Computed values

When 1T-vanadium(IV) selenide is calculated with HSE06+D3(BJ), the highest spin moment of any atom is 1.345 μB. We ran HSE on a (112̄0)-oriented surface of SrMnF₆ (R3̄m, #166) (10.7 Å thick) and found that its highest spin moment of any atom is 2.647 μB. When a (101)-oriented surface of praseodymium oxytelluride (I4/mmm, #139) (3.8 Å thick) is calculated with HSE, the highest spin moment of any atom is 1.902 μB. We ran GGA-PBEsol on MnBi₂S₄ (C2/m, #12) (remark: not the ground state) and found that its highest spin moment of any atom is 4.226 μB. When In₁₅FeSe₁₆ (P3m1, #156) is calculated with r2SCAN+rVV10, the highest spin moment of any atom is 3.642 μB. We ran GGA-PBEsol on Y₂ZnMnO₆ (C2/m, #12) and found that its highest spin moment of any atom is 2.504 μB. We ran r²SCAN on K₂MnHgCl₆ (P1̄, #2) (remark: not the ground state) and found that its highest spin moment of any atom is 4.519 μB. We ran HSE on Mn₃CoSe₄ (P4̄3m, #215) (remark: not the ground state; doubtful) and found that its highest spin moment of any atom is 4.383 μB. We ran HISS on a (101̄0)-oriented surface of MnHfF₆ (R3̄, #148) (8.3 Å thick) and found that its highest spin moment of any atom is 4.469 μB. We ran r2SCAN+rVV10 on TlMnAsI₆ (P312, #149) and found that its highest spin moment of any atom is 4.617 μB. We ran r2SCAN+rVV10 on the (110) surface of Ni2P2O7 (C2/m) (9.9 Å film) (remark: not the ground state) and found that its highest spin moment of any atom is 1.736 μB. When a (100)-oriented surface of K₃NiO₂ (P4₂/mnm, #136) (12.0 Å thick) is calculated with rev-vdW-DF2+U, the highest spin moment of any atom is 0.959 μB.